Simulation summary

crystal; system; functional; remark; transition level above valence band of 4H-SiC (-1/-2) [eV]
C vacancy near the interface of SiO₂ on the polar faces of 4H-SiC (model 3); SiO₂/4H-SiC(000-1) (C face) interface 2, site in the 4H-SiC 3.2 Å from the interface, 4 Si neighbours; r2SCAN meta-GGA; "one site in one model; a metastable level in HSE06; the carrier is trapped on other atoms nearby; involves a charge that breaks a bond of the interface's own; the same calculation in HSE06 missed its lab check"; 2.14